Computed values

We ran Stillinger-Weber (force field) on a 2D sheet of WSeTe (biaxial strain ε∥ = +2.4%) and found that its E(ε) − E(0) is 14.63 meV atom⁻¹ and its avg. in-plane σ2D (tension > 0) is 2.760 N/m.

We ran GGA-PBE on ScBiAl2O6 in R3 and found that its mass per unit volume is 6.251 g cm⁻³, its avg. NN distance rNN is 1.972 Å, its lattice parameter a is 5.273 Å, its unit-cell parameter c is 13.37 Å and its average Al-site bond length (first coordination sphere) is 1.927 Å.

We ran rigid-ion Morse (force field) on Sn2CaSrO6 in Fm-3m and found that its lowest Γ-point phonon frequency excluding acoustic modes (imaginary reported as negative) is -165.3 cm-1.

We ran MACE-MPA-0 (machine-learned potential) on AgH in P63mc (remark: without LO-TO splitting) and found that its highest optical phonon frequency at Γ is 960 cm-1.

We ran GGA-PBE on CSi5 in P31m and found that its E_f is 0.18 eV/atom.

We ran PBE+D3(BJ) on SnSTe in P21/m ((010) in-plane biaxial strain of +3%) and found that its lattice parameter a is 6.281 Å, its b lattice parameter is 3.799 Å, its unit-cell parameter c is 6.944 Å, its mass per unit volume is 5.585 g cm⁻³, its avg. NN distance rNN is 2.730 Å and its d_min(Sn–first shell) is 2.612 Å.

When ordered Sn0.2Si0.8C in P3m1 (uniaxially strained by +1% along [0001]) is calculated with GFN1-xTB (tight binding), the computed bandgap energy is 1.75 eV.

When V2Ta2SrO11 in R-3m is calculated with PBE+U, the maximum spin magnetic moment on a single atom is 0.000 Bohr magnetons.

We ran PET-OMat-S (machine-learned potential) on Hg2Cd2S3Se in P3m1 ((10-10) in-plane biaxial strain of +2%) and found that its E(ε) − E(0) is 4.817 meV atom⁻¹ and its direction-averaged in-plane stress σip (positive for tension) is 1.394 GPa.

We ran GGA-PBE on AgNi in P-6m2 and found that its lowest Γ-point phonon frequency excluding acoustic modes (imaginary reported as negative) is 90.97 cm-1.

When SeBr in Aea2 is calculated with HSE06@PBE, the computed bandgap energy is 1.56 eV.

When MoReS3Se in P-6m2 is calculated with SCAN, the computed bandgap energy is 0.00 eV.

We ran GGA-PBE on Ni2Pt3CoFe2 in Pmm2 (sheared by +2.25% between the [001] and [010] axes) and found that its net spin moment is 1.30 μB/atom.

We ran GGA-PBEsol on BiAuSe2 in P3m1 and found that its DOS within ~0.2 eV of EF is 0.259 states/eV per atom and its mean magnitude of the group velocity on the Fermi surface is 4.457 10⁵ m/s.

When Mn2Ti2BaO9 in Pmmn is calculated with PBE+U, the atomic volume is 12.3 Å³/atom.

When body-centered tetragonal Sn in I4/mmm ((110) in-plane biaxial strain of +2.4%) is calculated with r²SCAN, the computed bandgap energy is 0.00 eV. Measurements on unstrained Sn (α) find a band gap of 0.0 eV (0 K, direct).

We ran GGA-PBEsol on ScInO3 in R-3c and found that its hole eff. mass (directional harmonic avg.) is 0.746 m_e.

We ran GGA-PBEsol on Cd4SSe3 in Cm (+3% uniaxial strain along [010]) and found that its lattice parameter a is 15.55 Å, its b lattice parameter is 4.379 Å, its unit-cell parameter c is 7.249 Å, its mass per unit volume is 5.461 g cm⁻³, its avg. NN distance rNN is 2.581 Å and its d_min(Cd–first shell) is 2.535 Å.

We ran PET-OMAD-S (machine-learned potential) on Ta2VSi6 in C222 (remark: without LO-TO splitting) and found that its highest optical phonon frequency at Γ is 422 cm-1.

When Al10TiW in P312 (uniaxially strained by -1% along [0001]) is calculated with GGA-PBEsol (remark: doubtful), the DOS within ~0.4 eV of EF is 0.471 states/eV per atom.

When NiRu2Si6 in P-3m1 is calculated with PET-OMat-S (machine-learned potential), the atomic volume is 14.7 Å³/atom.

When hexagonal CdSe is calculated with B3LYP, the computed bandgap energy is 1.64 eV. Experiment gives CdSe (P63mc) a band gap of 1.7 eV (hexagonal).

When AlYO3 in R-3c is calculated with optB88-vdW, the computed bandgap energy is 5.04 eV.

When PtHfSi in Pnma (uniaxially strained by -1.5% along [001]) is calculated with GGA-PBEsol, the longest Si–neighbour distance in the first coordination sphere is 2.821 Å and the average transverse strain is 0.460 %.